According to HSE06 on r2SCAN geometries, an In atom (bonded to 5 O; to 6 O without the defect; 2.50 Å from the defect) at an O vacancy holding two H (charge +2; as one H on metal and a hydroxyl; the missing O was bonded to 1 In, 1 Ga and 1 Zn; nearest metals Zn at 1.9 Å, Ga at 2.0 Å, In at 2.5 Å, Ga at 2.7 Å and Ga at 3.1 Å) in amorphous InGaZnO4 (a-InGaZnO4) (remark: such values missed their lab check, which had only other elements; a learned potential made the glass) has a ¹¹⁵In NMR quadrupolar coupling parameter C_Q of 261 MHz. At the r²SCAN level, interstitial Mo in alpha-Al2O3 (space group R-3c, No. 167) (ground-state structure at each charge state q) (remark: the supercell may bias an open shell's anisotropy; not checked against measurements) shows a minimum principal component of the elastic dipole tensor, charge state +1, Fermi level at the valence band maximum (positive for expansion) of 24.7 eV, a P_2 (principal elastic dipole components ordered P_1 ≤ P_2 ≤ P_3, positive = expansive), q = +1, E_F = E_VBM of 27.3 eV and a highest principal component of the elastic dipole tensor, P_max (charge state +1, Fermi level at the valence band maximum, positive for expansion of the host) of 36.6 eV. According to HISS, an As dangling bond (backed by one Al, one Ga and one In) near the interface of Al2O3 on As-terminated In0.5Ga0.5As(001) (1.1 Å into the In0.5Ga0.5As from interface 1, the upper As-terminated (001) face of In0.5Ga0.5As against Al2O3, total charge +1, reaction: As-H + H in a bond of the channel → bare As + H2) (remark: one path at one site in one model; the bonds that change differ from those named; not checked against measurements) has an E_TS − E_IS of 1.62 eV, a barrier height for the reverse reaction of 1.28 eV and a reaction energy (negative = exothermic) of 0.34 eV. According to RPBE//r2SCAN+rVV10, the etch step (*O)2SiF2 + CH3F(g) → (*O)SiF3 + *OCH3 (CH3F breaking the Si-O back bond; once the site has reacted with 1 HF) on α-cristobalite SiO2(101) with a surface F concentration of 4.9 × 10¹⁴ atoms/cm² (supercell cross-section 1.63 nm²) (remark: r2SCAN+rVV10 missed its lab check on barriers) has a reaction barrier measured from the adsorbed initial state of 2.86 eV, a ΔE_TS vs. isolated reactants of 2.94 eV, an energy barrier for the reverse reaction of 2.58 eV and a largest energy rise from any state to a later one on the reaction profile (overall barrier) of 2.94 eV.